amorphous InGaZnO4 of low density (5.53 g/cm³), O atom (bonded to 2 In and 1 Ga at 1.81 to 2.11 Å), defect-free, quenched sample 3
functional: r2SCAN meta-GGA
remark: such values missed their lab check; a learned potential made the glass
¹⁷O quadrupolar coupling constant C_Q: 3.62 MHz
electric-field-gradient (EFG) asymmetry η: 0.67